- aqueous [Cd(C2O4)(H2O)4], octahedral, singlet, ligand bound by 2 carboxyl O; ligand, in any protonation state: oxalate: B3LYP-D4/C-PCM with no outer waters bond distance between the cadmium centre and the carboxyl O donor atom 2.274 Å, d_min(Cd–OH2) 2.342 Å, max. cadmium–water bond length r(Cd–Ow) 2.377 Å